Simulation summary

Fe2PdNi6(001) slab (No. 12), 7.1 Å thick film
functional: DFT (LDA)
work function: 4.48 eV

MgLa2MnO6 (R-3), Cu substituting for Mg, 1 in 4
functional: TPSSh
computed widest gap near the Fermi level: 0.850 eV
computed gap between filled and empty levels: 0.000 eV
net spin moment of the cell: 13 μB
largest spin moment on one atom: 2.769 μB

Fe2Zr3Si4(010) slab (No. 12), 7.8 Å thick film
functional: DFT (LDA)
magnetic moment: 0.27 μB per atom

CrMn2Al (No. 123)
functional: DFT (r2SCAN)
remark: doubtful
formation energy: -0.15 eV per atom

RbKAuAs (No. 40)
functional: DFT-PBEsol
remark: doubtful
hole mass (harmonic mean over directions): 1.628 m_e

W2PtPd3 (No. 25)
functional: PET-MAD-S 1.6 (machine-learned potential)
formation energy: -0.12 eV per atom

TaPt5(010) slab (No. 65), 17.7 Å thick film
functional: DFT-PBEsol
density of states within about 0.2 eV of the Fermi level: 0.713 states/eV per atom

HfZrSSe3 (No. 8)
functional: PET-MAD-S 1.6+D3(BJ) (machine-learned potential)
volume: 24.7 Å³ per atom